DFT results

Compound & Space group & Case & Method & Remark & Magnetization M [μB per atom] \\
\hline
FeCuO & P4/nmm, no. 129 & nanosheet, thickness 1 layer & DFT-LDA & not the ground state & 0.68 \\
(101) Sc5MnCu4 surface & P4/mmm, no. 123 & 12.5 Å thick & HSE & - & 0.31 \\
(110) Cr4Fe5 surface & I4/mmm, no. 139 & 11.8 Å thick & mBEEF & - & 1.31 \\
V2TiMoO8 & Cmm2 & (010) surface, 9.9 Å film & GGA-PBEsol & - & 0.27 \\
(110) Ti3Au5 surface & P4/mmm, no. 123 & 4.8 Å thick & HSE & - & 0.66 \\
(010) FeIr3Zn2 surface & Cmmm, no. 65 & 6.3 Å thick & GGA-PBEsol & - & 0.62 \\
Hf2ZrV2Se10 & C2/m, no. 12 & - & r2SCAN+D3(BJ) & - & 0.16 \\
Np2O2IBr & Imma & - & rev-vdW-DF2 & - & 1.33 \\
Fe2PtAu & P4/mmm & (110) surface, 3.8 Å film & PBEsol+SOC & - & 1.66 \\
NbV2S6 & P-31m, no. 162 & - & DFT-LDA & - & 0.11 \\
Co3Si & I4/mmm & (100) surface, 3.5 Å film & EV93 & - & 1.16 \\
Nb3V3GeSi2 & P-62m, no. 189 & - & r²SCAN & - & 0.42 \\
(11-20) CoNi2Zn surface & R-3m, no. 166 & 7.5 Å thick & GGA-PBEsol & - & 0.68 \\
(100) FePd6Zn5 surface & C2/m, no. 12 & 6.5 Å thick & HISS & - & 0.32 \\
Tl2MnSnCl6 & R-3 & - & DFT-LDA & not the ground state & 0.50 \\
CuNiCo6Al4 & I4/mmm, no. 139 & - & GGA-PBEsol & - & 0.25 \\
WMnNi2 & I4/mmm & - & GGA-PBEsol & - & 0.47 \\
Cr2Pd2AgAu3 & Fmmm, no. 69 & - & DFT-LDA & - & 1.04 \\
Rh2Co8Pt & C2/m & - & r²SCAN & - & 1.61 \\
CoPdNi4 & C2/m, no. 12 & - & DFT-LDA & - & 0.76 \\
CaIrFeGe2 & I-4m2, no. 119 & - & r²SCAN & - & 0.35 \\
InMn2Rh3 & P4/mmm, no. 123 & - & v2-sregTM & - & 1.42 \\
Mn2CuCoSe4 & P-42m & - & WC & doubtful & 0.75 \\
(100) MnNbO4 surface & I-4m2, no. 119 & 3.9 Å thick & AM05 & - & 0.67 \\